Simulation summary

In experiments on unstrained WO3 (P21/c), the electron mass is 0.9 m_e (298 K, approximate value).
Q: What does optB88-vdW give for WO3 (P-421m) (-0.8% uniaxial strain along [001]) (remark: doubtful)?
A: The electron effective mass is 0.36 m_e.